DFT results

crystal; space group; case; functional; remark; result; expt.
SrNiPdGeSi; Pma2; -; MACE-MPA-0 (machine-learned potential); -; average volume per atom 18.3 Å^3/atom; -
MnRh2Cd4; P4/mmm; -; r2SCAN meta-GGA; -; average volume per atom 18.6 Å^3/atom; -
Pd2CuSn; P4/mmm; -; r2SCAN meta-GGA; -; "mean density of states in a window of roughly ±0.2 eV centred on E_F 0.399 states/eV per atom; Fermi-surface average of v_F 6.818 10⁵ m/s"; -
Mg2As2O7; P-1; -; r2SCAN meta-GGA; -; "strong-absorption onset (α = 10 μm⁻¹) 5.354 eV; reflectivity at 589 nm 7.796 %; real refractive index (589 nm) 1.775; extinction coefficient k at 589 nm 0.000; real refractive index (193 nm) 1.971; extinction coefficient k at 193 nm 0.366"; -
Ta5Re3; P4/mmm; -; DFT (PBEsol); -; "C33 443.6 GPa; C44 137.1 GPa; Poisson's ratio from the Hill-averaged bulk and shear moduli 0.287; v_L (polycrystal) 4.971 km/s; polycrystalline transverse sound velocity 2.719 km/s; Debye temperature derived from elastic moduli 355.7 K"; -
Cd3Zn2Se4Te; R3m; -; BEEF-vdW; -; average volume per atom 29.2 Å^3/atom; -
Ag3VTe4; P-43m; -; PBEsol+DMFT; -; "largest long-lived d-shell local moment in the paramagnetic state 0.200 μB; largest instantaneous d-shell magnetic moment 1.827 μB"; -
CuCdHgGaTe4; I-4; -; optB88-vdW; doubtful: the gap is so narrow that the bands may be crossed or inverted; calculated minimum direct energy gap 0.039 eV; -
USb; P63/mmc; started as wurtzite; r2SCAN meta-GGA; -; "mean density of states in a window of roughly ±0.2 eV centred on E_F 0.294 states/eV per atom; Fermi-surface average of v_F 1.677 10⁵ m/s; DOS spin polarization near E_F 93.57 %; largest local magnetic moment (spin contribution) 2.812 μB; energy relative to the rock-salt phase 296.4 meV atom⁻¹"; USb (Fm-3m): ordered moment 2.82 μB (for U, antiferromagnetic)
Lu2Al3P3S3; Pmm2; -; N12; -; directionally averaged hole effective mass (harmonic mean) 1.353 m₀; -
double perovskite Ba2ZnWO6; -; -; DFT (PBEsol); -; conduction-band effective mass 1.44 m₀; -
FePtNi4; Cmmm; ε_biax = +4.5% in the (100) plane; PBEsol+DMFT; -; calculated band gap 0.00 eV; -